Calculated properties

Cu in Fm-3m, Mg-B pair (Mg on Cu's site and interstitial B), 108-site supercell, 4.07 Å apart, sharing 1 host neighbour, B beside 6 Cu
functional: DFT-r2SCAN
minimum B-Cu distance: 1.93 Å